* hafnium oxide HfO2 (space group Pca2_1, No. 29), Ti(Hf)-N(O) associate, charge 0, spin 1/2, on the O site with 3 Hf at a mean 2.10 Å, about C1 symmetry: hybrid DFT (HSE06) (remark: this charge is never the stable one; the electron may be partly the host's own) net spin on all the Hf atoms -0.01 electrons, net spin on all the N atoms 0.85 electrons, net spin on all the O atoms 0.18 electrons, net spin on all the Ti atoms -0.02 electrons
* hafnium zirconium oxide HfZrO4 (space group Pc, No. 7), S(O) center, polar orthorhombic phase, Hf and Zr in alternate (001) planes, charge -1, spin 1/2, on the O site with 1 Hf and 2 Zr at a mean 2.11 Å, about C1 symmetry: r2SCAN on HSE06 geometries net spin on all the Hf atoms 0.10 electrons, net spin on all the O atoms 0.28 electrons, net spin on all the S atoms 0.01 electrons, net spin on all the Zr atoms 0.60 electrons